Task: estimate the result of a mean-field microkinetic model on RPBE//rev-vdW-DF2 (worse than guessing on published processes) for thermal ALD of ScSi on Sc/Si-terminated ScSi(010) (axes c < a < b) from ScCp3, then SiCl4, then H2 (doses: 10 Pa for 2 s then 100 Pa for 10 s then 100 Pa for 10 s, with 5 s purges) (remark: this model missed its lab check; the model has no silicide that is richer in Si; the precursor already loosens a ligand as it lands; the model has no sink for the precursor's carbon, so any that stays limits growth; some by-products' volatility is assumed; saturation is unsure, as dense layers rebuild the surface; self-limited growth, with solid C favoured).
Answer: net Sc growth per cycle (400 °C) 0.34 atoms/nm²